First-principles data

When rock-salt SnTe (space group Fm-3m) (+1% uniaxial strain along [110]) is calculated with GGA-PBEsol, the lowest optical phonon at the zone centre (negative if imaginary) is 10.05 cm⁻¹. When VPd3 (space group Pm-3m) (+2.25% uniaxial strain along [111]) is calculated with MEAM (force field) (remark: not the ground state), the lowest optical phonon at the zone centre (negative if imaginary) is 136.1 cm⁻¹. We ran HSE on intermetallic IrNiIn₄ (space group P4/mmm, No. 123) (lattice parameters set to IrNiSn₄ values) and found that its lowest optical phonon at the zone centre (negative if imaginary) is 83.61 cm⁻¹. We ran r²SCAN on In₃Al₄Sb₇ (indium aluminum antimonide) (space group R3m, No. 160) and found that its lowest optical phonon at the zone centre (negative if imaginary) is 24.62 cm⁻¹. When Ca₂CoO₃ (calcium cobalt oxide) (space group P3̄m1, No. 164) is calculated with GGA-PBEsol, the lowest optical phonon at the zone centre (negative if imaginary) is 137.5 cm⁻¹. When K₂CdBr₂Cl₂ (space group C2/m, No. 12) (-2.25% biaxial strain in (001), no Poisson relaxation) is calculated with GGA-PBEsol, the lowest optical phonon at the zone centre (negative if imaginary) is 54.57 cm⁻¹. When GaAsO3 (space group R3m) is calculated with GGA-PBEsol, the lowest optical phonon at the zone centre (negative if imaginary) is 187.8 cm⁻¹, the mean electronic relative permittivity is 4.206, the long-wavelength refractive index (mean over directions) is 2.051 and the birefringence (extraordinary less ordinary index) is -0.063. When ordered Mo₀.₅W₀.₅SeTe (space group P6̄m2, No. 187) is calculated with rVV10, the lowest optical phonon at the zone centre (negative if imaginary) is 21.62 cm⁻¹. When Pb₂CuO₂F₂ (space group I4/mmm, No. 139) is calculated with SevenNet-l3i5 (machine-learned potential), the lowest optical phonon at the zone centre (negative if imaginary) is -43.37 cm⁻¹. When ordered Mg₀.₂Cd₀.₈Te (space group I4̄m2, No. 119) is calculated with HSE, the lowest optical phonon at the zone centre (negative if imaginary) is 30.77 cm⁻¹. We ran PET-MAD-S 1.6 (machine-learned potential) on NaFeS₃ (sodium iron sulfide) (space group R3̄, No. 148) (+1% biaxial strain parallel to (0001)) (remark: doubtful: it relaxed to a cell whose proportions differ from the given one's by over 8%) and found that its lowest optical phonon at the zone centre (negative if imaginary) is 55.43 cm⁻¹. We ran SevenNet-l3i5 (machine-learned potential) on SrPdF₆ (strontium palladium fluoride) (space group Fm3̄m, No. 225) and found that its lowest optical phonon at the zone centre (negative if imaginary) is -71.19 cm⁻¹. When Cu₂CdSiSeTe₃ (space group Cm, No. 8) is calculated with DFT-LDA, the lowest optical phonon at the zone centre (negative if imaginary) is 44.99 cm⁻¹. We ran GGA-PBEsol on ordered Sc₀.₅Al₀.₅N (space group R3̄m, No. 166) (under uniaxial strain of -0.8% in the [112̄0] direction) and found that its lowest optical phonon at the zone centre (negative if imaginary) is 214.6 cm⁻¹, its mean lattice thermal conductivity at 300 K is 28.59 W/(m K), its lattice thermal conductivity across the c axis at 300 K is 28.74 W/(m K), its lattice thermal conductivity along the c axis at 300 K is 28.30 W/(m K) and its mean lattice thermal conductivity at 300 K with a single isotope of each element is 28.60 W/(m K). We ran GGA-PBEsol on intermetallic PtAg₃ (space group P6₃/mmc, No. 194) and found that its lowest optical phonon at the zone centre (negative if imaginary) is 67.44 cm⁻¹, its resistivity from phonons at 300 K (in the basal plane) is 3.074 μΩ cm, its resistivity from phonons at 300 K (along c) is 2.251 μΩ cm, its electron-phonon coupling constant λ is 0.109 and its electrons' mean free path at 300 K is 41.19 nm. We ran DFT-LDA on wurtzite InAs (under uniaxial strain of +2% in the [112̄0] direction) and found that its lowest optical phonon at the zone centre (negative if imaginary) is 36.30 cm⁻¹. We ran r²SCAN on GaAlAsSb (space group Pmm2) and found that its lowest optical phonon at the zone centre (negative if imaginary) is 72.83 cm⁻¹, its mean lattice thermal conductivity at 300 K is 37.52 W/(m K) and its mean lattice thermal conductivity at 300 K with a single isotope of each element is 38.22 W/(m K). We ran GGA-PBEsol on intermetallic TaRu₃In₂ (space group P4/mmm, No. 123) and found that its lowest optical phonon at the zone centre (negative if imaginary) is 82.03 cm⁻¹. When Ga₂AlAs₃ (gallium aluminum arsenide) (space group I4̄m2, No. 119) is calculated with GGA-PBEsol, the lowest optical phonon at the zone centre (negative if imaginary) is 71.70 cm⁻¹, the mean lattice thermal conductivity at 300 K is 30.20 W/(m K), the lattice thermal conductivity across the c axis at 300 K is 32.54 W/(m K) and the mean lattice thermal conductivity at 300 K with a single isotope of each element is 30.60 W/(m K). When Ba₂H₃Br (space group P3̄m1, No. 164) is calculated with r2SCAN+D4, the lowest optical phonon at the zone centre (negative if imaginary) is 71.09 cm⁻¹, the mean electronic relative permittivity is 3.959, the long-wavelength refractive index (mean over directions) is 1.990 and the birefringence (extraordinary less ordinary index) is -0.094. When YPb2 (space group Cmcm) (+1.5% biaxial strain in the (100) plane, other dimensions held) is calculated with PET-MAD-S 1.6 (machine-learned potential), the lowest optical phonon at the zone centre (negative if imaginary) is 26.96 cm⁻¹. When SrWO4 (scheelite, I41/a) is measured, the refractive index is 1.9157 (single crystal, at 435.8 nm, along c, minimum deviation prism). We ran PBEsol+U on SrWO₄ (strontium tungsten oxide) (space group R3̄m, No. 166) and found that its lowest optical phonon at the zone centre (negative if imaginary) is -192.6 cm⁻¹, its mean electronic relative permittivity is 7.218, its long-wavelength refractive index (mean over directions) is 2.687 and its birefringence (extraordinary less ordinary index) is -0.539. We ran HSE03 on Zr2Zn2Sn (space group Cmmm) and found that its lowest optical phonon at the zone centre (negative if imaginary) is 89.55 cm⁻¹. We ran r²SCAN on ordered Rb₀.₅Na₀.₅NbO₃ (space group Pm, No. 6) and found that its lowest optical phonon at the zone centre (negative if imaginary) is -43.93 cm⁻¹ and its long-wavelength refractive index (mean over directions) is 2.198. We ran r²SCAN on ordered Sn₀.₂Si₀.₈C (space group R3m, No. 160) and found that its lowest optical phonon at the zone centre (negative if imaginary) is 105.0 cm⁻¹ and its lattice thermal conductivity across the c axis at 300 K is 174.4 W/(m K). When Ag₃BiS₄ (silver bismuth sulfide) (space group I4̄2m, No. 121) (lattice parameters set to Ag₃BiSe₄ values) is calculated with PET-OMAD-S (machine-learned potential), the lowest optical phonon at the zone centre (negative if imaginary) is 48.39 cm⁻¹. When TiNbRu4Al2 (space group Pmm2) is calculated with SevenNet-l3i5 (machine-learned potential), the lowest optical phonon at the zone centre (negative if imaginary) is 30.02 cm⁻¹. When SrSn₃S₄ (strontium tin sulfide) (space group R3̄m, No. 166) is calculated with SevenNet-0 (machine-learned potential), the lowest optical phonon at the zone centre (negative if imaginary) is -88.96 cm⁻¹. When elpasolite-type Cs₂NaAlF₆ (-2% biaxial strain parallel to (001)) is calculated with PET-OMat-S (machine-learned potential), the lowest optical phonon at the zone centre (negative if imaginary) is 77.18 cm⁻¹. When Cr3Al (space group Pm-3n) is calculated with r²SCAN, the lowest optical phonon at the zone centre (negative if imaginary) is 172.5 cm⁻¹. We ran GGA-PBEsol on Ga₃P₂Sb (space group I4̄m2, No. 119) (at 6 gigapascals) and found that its lowest optical phonon at the zone centre (negative if imaginary) is 43.70 cm⁻¹, its mean lattice thermal conductivity at 300 K is 21.56 W/(m K), its lattice thermal conductivity across the c axis at 300 K is 24.93 W/(m K) and its mean lattice thermal conductivity at 300 K with a single isotope of each element is 22.30 W/(m K). When Rb2LiAlF6 (space group P-3m1) is calculated with HSE, the lowest optical phonon at the zone centre (negative if imaginary) is 32.48 cm⁻¹.